First-principles data

- trigonal Ag1 Cl2 Cu1 (P3m1): HSEsol calculated band gap 1.9 eV
- Pb3Ti2SiO9 (P4/mmm), at 10 GPa: HSE06 calculated band gap 2.1 eV
- zinc-blende SiGe (F-43m), +1.5% biaxial strain in the (001) plane: HSE06 calculated band gap 0.9 eV [measured: Si0.5Ge0.5 (alloy, amorphous): optical gap = 1.45 eV (film, hydrogenated a-Si,Ge:H, about 50 at.% Ge, glow discharge, Tauc plot)]
- trigonal Pt3 Se8 V1 (P-3m1): LAK calculated band gap 0.0 eV